DFT results

Q: What does PBEsol on HSE06 geometries give for a C interstitial defect in low quartz (SiO₂) (charge +1, spin 1/2, about C1 symmetry, nucleus: C with 1 O at 1.17 Å and 2 Si at 1.97 to 2.00 Å, part of the defect, 1.17 Å from the atom with the most spin) (remark: a lower, rearranged state exists)?
A: The isotropic HFCC for ¹³C is -36.2 MHz, the dipolar part of the ¹³C hyperfine interaction, (A∥ − A_iso)/2 is 26.1 MHz and the site spin magnetisation (Voronoi-cell integration) is 0.238 electrons.